Calculated properties

| Crystal | Space group | Functional | Result |
|---|---|---|---|
| HgCd3S2Te2 | No. 156 | r²SCAN | cell volume per atom 30.2 Å³/atom |
| Zn3MgSe3Te | No. 160 | GW (G₀W₀@r²SCAN) | calculated smallest direct gap 2.019 eV |